Computed values

We ran r2SCAN+rVV10 on V2O5 (Pnma, no. 62) and found that its average Bader volume of V is 6.9 Å³ and its average Bader volume of O is 14.6 Å³.
We ran r2SCAN+U+rVV10 on Bi2CoO3(SO4) (Pbcm, no. 57) and found that its average electron effective mass is 0.82 m0.